Na3HF2 in C2/m, (100) surface, 5.0 Å film by DFT (PBEsol) => conduction band minimum below the vacuum level 1.0 eV
1T-TiSe<sub>2</sub>, S replacing Se, substituted fraction x = 1/18 by r²SCAN+D3(BJ) => mean density of states in a window of roughly ±0.4 eV centred on E<sub>F</sub> 0.275 states/eV per atom